Ge2Ti2Te5 [P-3m1], +1% uniaxial strain along [11-20] by rev-vdW-DF2 → strain averaged over the two transverse directions -0.293 %
HfO2 [Pca21], +2% biaxial strain in the (001) plane by PET-MAD-S 1.6 (machine-learned potential) → E_strain 12.32 meV per atom, mean biaxial stress (tension positive) 8.349 GPa
aluminum(III) oxide (Al2O3) [No. 148] by HSE06@PBE → calculated direct band gap 7.762 eV; vs measured: Al2O3 (α (corundum), R-3c): band gap = 9.0 eV (approximate value)
In3PAsSb [No. 8], +1.5% (001) biaxial strain by optB88-vdW → calculated bandgap 0.00 eV